Computed values

We ran PBE+D3(BJ) on a nanosheet of SbVSe4 (P2/m) (1L) (remark: doubtful: the cell's symmetry or starting geometry may have kept it from a lower structure) and found that its mean distance to the nearest neighbour is 2.547 Å.
When a (110)-oriented Cs3CoF6 surface (Fm-3m) (t_film = 10.2 Å) is calculated with PBE (remark: not the ground state; doubtful: the cells may differ in a second way, such as a distortion that only some of them made, so their differences needn't come from the stated change), the mean distance to the nearest neighbour is 2.251 Å and the shortest distance between two atoms is 1.881 Å.
We ran LDA on a (10-11)-oriented dimolybdenum nitride surface (R-3m) (t_film = 7.3 Å) and found that its mean distance to the nearest neighbour is 2.062 Å, its distance between the film's outermost nuclei is 5.585 Å and its shortest distance between two atoms is 2.022 Å.
We ran PBEsol on a (11-20)-oriented CdHgSe2 surface (P3m1) (t_film = 8.7 Å) and found that its mean distance to the nearest neighbour is 2.592 Å, its distance between the film's outermost nuclei is 6.892 Å and its shortest distance between two atoms is 2.565 Å.
When a sheet of CdSn5O6 (Pmm2) (1 layer) is calculated with r2SCAN+D3(BJ), the mean distance to the nearest neighbour is 2.157 Å, the height between the outermost atoms is 2.366 Å, the lattice constant a is 4.113 Å and the lattice constant b is 10.66 Å.
We ran PBEsol on a (11-20) thin film of CoNiSi4 (t_film ≈ 9 Å, surface ∥ parent {110}_cubic, outermost Co → Pt) and found that its mean distance to the nearest neighbour is 2.309 Å, its height between the outermost atoms is 7.769 Å and its distance from a replaced site to the nearest atom of the rest of the film is 2.430 Å.
We ran PBEsol on a (10-10)-oriented ScHfSi surface (P63/mmc) (t_film = 8.1 Å) and found that its mean distance to the nearest neighbour is 2.758 Å, its distance between the film's outermost nuclei is 7.351 Å and its shortest distance between two atoms is 2.670 Å.
We ran PBE+D3(BJ) on a sheet of CdSiS3 (P3m1) (2 layers) and found that its mean distance to the nearest neighbour is 2.418 Å, its height between the outermost atoms is 15.47 Å and its mean spacing of the layers is 9.220 Å.